Computed values

| Crystal | System | Functional | Remark | ¹⁷O quadrupole coupling C_Q (eQV_zz/h) [MHz] | EFG asymmetry parameter η |
|---|---|---|---|---|---|
| amorphous InGaZnO4 of low density (5.24 g/cm³) | O atom (bonded to 2 In and 1 Ga at 1.81 to 2.20 Å), defect-free, quenched sample 5 | DFT (r2SCAN) | such values missed their lab check; a learned potential made the glass | 5.60 | 0.55 |